Simulation summary

| crystal | space group | theory | result |
|---|---|---|---|
| C4H6FKN2O6S | P-1, no. 2 | r2SCAN+rVV10 | band gap pressure coefficient -23.3 meV/GPa; computed band gap volume deformation potential 0.52 eV; computed volume deformation potential of the minimum direct band gap 0.22 eV; incompressibility K 22.1 GPa |
| HgIn2ThBr6 | P1, no. 1 | r2SCAN+rVV10 | Hg 5d PDOS per atom integrated over occupied states 9.9; occupied Hg 5d band centre relative to E_F -7.03 eV; In 5s PDOS per atom integrated over occupied states 1.5; occupied In 5s band centre relative to E_F -4.86 eV; In 5p PDOS per atom integrated over occupied states 1.4; Th 6d PDOS per atom integrated over occupied states 2.1 |